DFT results

According to DFT (PBEsol), the band of the torsion of OH bonded to Hf (one mode per cell) at the reacting site after the step O-Hf(NEtMe)(OH)2* + H2O → O-Hf(OH)3* + HNEtMe (earlier: Hf(NEtMe)4 binds at O-H and loses NEtMe as HNEtMe, then H2O replaces the grafted group's NEtMe with OH, releasing HNEtMe (twice)) on OH-terminated α-cristobalite SiO2(101) with 4.9 single Si-OH groups per nm² (computational cell 1.6 nm² in area) (remark: not checked against measurements; the product may have lower forms; less sure, as it couples to atoms that were held; rough, from few k-points) has an infrared intensity (per cell, summed over both in-plane directions) of 30 km/mol.